Q: What does PBEsol+U give for TiSi3O8 (R-3m) (R3m order with 12% unlike pairs) (remark: doubtful: it includes the strain energy of another functional's geometry)?
A: The energy relative to the R3m ordering with 50% unlike pairs is 14.86 meV/atom.